Experiment gives Ni3Ga (Pm-3m) a saturation moment per atom of 0.029 μB (doped with 0.1 at.% Fe; printed per Fe atom, magnetization). We ran DFT-r2SCAN on L12 Ni3Ga and found that its magnetic moment is 0.2 μB/atom.
When PbAc2I2 (space group R-3m) is calculated with r2SCAN+rVV10, the magnetic moment is 0.0 μB/atom.
We ran GW (G0W0 from r2SCAN) on Y2(SeO3)2(SeO4) (space group C2/c) and found that its calculated band gap is 6.3 eV.
When BiMnVO5 (space group P-1) (double counting: following, bands: pbesol, kelvin: 600) is calculated with PBEsol+DMFT at 600 K with no U on the anions, the magnetic ions' share of the states at the poorer edge of the gap by DMFT, taken as 0 if there is no gap or a wide band sets it is 2 %.